compound & symmetry & case & method & work function [eV] \\
\hline
(110)-oriented Ru2ZrSc surface & Fm-3m & 6.8 Å thick film & PBEsol & 4.38 \\